We ran r2SCAN+U on Ba4SrMo3O12 in No. 71 and found that its mean Bader effective charge QB of Ba is 1.60 e, its mean Bader effective charge QB of Sr is 1.55 e, its mean Bader effective charge QB of Mo is 2.53 e and its mean Bader effective charge QB of O is -1.29 e.

We ran r2SCAN on LaAgBiO in No. 129 and found that its mean Bader effective charge QB of La is 1.96 e, its mean Bader effective charge QB of Ag is -0.02 e, its mean Bader effective charge QB of Bi is -0.58 e and its mean Bader effective charge QB of O is -1.36 e.

We ran r2SCAN on Sc2Mg2Cu2AgZn in No. 115 and found that its mean Bader effective charge QB of Sc is 1.49 e, its mean Bader effective charge QB of Mg is 1.54 e, its mean Bader effective charge QB of Cu is -1.47 e, its mean Bader effective charge QB of Ag is -1.65 e and its mean Bader effective charge QB of Zn is -1.47 e.

When BaCo6S8 in R-3 is calculated with r2SCAN, the mean Bader effective charge QB of Ba is 1.51 e, the mean Bader effective charge QB of Co is 0.72 e and the mean Bader effective charge QB of S is -0.73 e.

When NdMn2Si2 in No. 139 is calculated with r2SCAN, the mean Bader effective charge QB of Nd is 1.52 e, the mean Bader effective charge QB of Mn is 0.33 e and the mean Bader effective charge QB of Si is -1.09 e.

When C14H11ClN2O in P-1 is calculated with r2SCAN+rVV10, the mean Bader effective charge QB of C is 0.14 e, the mean Bader effective charge QB of H is 0.19 e, the mean Bader effective charge QB of O is -1.18 e, the mean Bader effective charge QB of N is -1.30 e and the mean Bader effective charge QB of Cl is -0.26 e.

When BaHfS3 in Pnma is calculated with r2SCAN, the mean Bader effective charge QB of Ba is 1.54 e, the mean Bader effective charge QB of Hf is 2.27 e and the mean Bader effective charge QB of S is -1.27 e.

When La3YSe6 in No. 14 is calculated with r2SCAN+rVV10, the mean Bader effective charge QB of La is 1.87 e, the mean Bader effective charge QB of Y is 1.96 e and the mean Bader effective charge QB of Se is -1.26 e.

When Sn(PO4)F in No. 62 is calculated with r2SCAN, the mean Bader effective charge QB of Sn is 2.81 e, the mean Bader effective charge QB of P is 3.92 e, the mean Bader effective charge QB of O is -1.49 e and the mean Bader effective charge QB of F is -0.76 e.

When LaAu3(CN)6·3H2O in P63/mcm is calculated with r2SCAN+rVV10, the mean Bader effective charge QB of La is 2.36 e, the mean Bader effective charge QB of Au is 0.34 e, the mean Bader effective charge QB of C is 0.91 e, the mean Bader effective charge QB of O is -1.25 e, the mean Bader effective charge QB of N is -1.48 e and the mean Bader effective charge QB of H is 0.63 e.

We ran r2SCAN on CaAuAl in No. 11 and found that its mean Bader effective charge QB of Ca is 1.38 e, its mean Bader effective charge QB of Au is -2.49 e and its mean Bader effective charge QB of Al is 1.11 e.

We ran r2SCAN on BaIrO4 in P-1 and found that its mean Bader effective charge QB of Ba is 1.67 e, its mean Bader effective charge QB of Ir is 2.17 e and its mean Bader effective charge QB of O is -0.96 e.

We ran r2SCAN+U on MgNb4VO12 in No. 1 and found that its mean Bader effective charge QB of Mg is 1.76 e, its mean Bader effective charge QB of Nb is 2.86 e, its mean Bader effective charge QB of V is 1.66 e and its mean Bader effective charge QB of O is -1.24 e.

We ran r2SCAN on ZrTi2V in P4/mmm and found that its mean Bader effective charge QB of Zr is 0.04 e, its mean Bader effective charge QB of Ti is 0.40 e and its mean Bader effective charge QB of V is -0.83 e.

When Sr2Pt4Zn3Sn in No. 115 is calculated with r2SCAN, the mean Bader effective charge QB of Sr is 1.44 e, the mean Bader effective charge QB of Pt is -1.14 e, the mean Bader effective charge QB of Zn is 0.35 e and the mean Bader effective charge QB of Sn is 0.60 e.

We ran r2SCAN on IrBiAs in No. 14 and found that its mean Bader effective charge QB of Ir is -0.52 e, its mean Bader effective charge QB of Bi is 0.52 e and its mean Bader effective charge QB of As is 0.00 e.

We ran r2SCAN on Ni2CrSe4 in No. 2 and found that its mean Bader effective charge QB of Ni is 0.60 e, its mean Bader effective charge QB of Cr is 1.21 e and its mean Bader effective charge QB of Se is -0.60 e.

When RbO3 in P21 is calculated with r2SCAN, the mean Bader effective charge QB of Rb is 0.89 e and the mean Bader effective charge QB of O is -0.30 e.

When CrVO4-type TiPO4 is calculated with r2SCAN+U, the mean Bader effective charge QB of Ti is 2.14 e, the mean Bader effective charge QB of P is 3.89 e and the mean Bader effective charge QB of O is -1.51 e.

We ran r2SCAN on HfB in No. 63 and found that its mean Bader effective charge QB of Hf is 1.36 e and its mean Bader effective charge QB of B is -1.36 e.

When BaLaZn2 in No. 123 is calculated with r2SCAN, the mean Bader effective charge QB of Ba is 1.05 e, the mean Bader effective charge QB of La is 1.14 e and the mean Bader effective charge QB of Zn is -1.10 e.

We ran r2SCAN on W3Ru in Pm-3n and found that its mean Bader effective charge QB of W is 0.32 e and its mean Bader effective charge QB of Ru is -0.96 e.

When MgMnPdPt in No. 119 is calculated with r2SCAN, the mean Bader effective charge QB of Mg is 1.61 e, the mean Bader effective charge QB of Mn is 0.85 e, the mean Bader effective charge QB of Pd is -0.88 e and the mean Bader effective charge QB of Pt is -1.58 e.

When Y4CPSe2 in No. 10 is calculated with r2SCAN, the mean Bader effective charge QB of Y is 1.82 e, the mean Bader effective charge QB of C is -2.34 e, the mean Bader effective charge QB of P is -1.99 e and the mean Bader effective charge QB of Se is -1.47 e.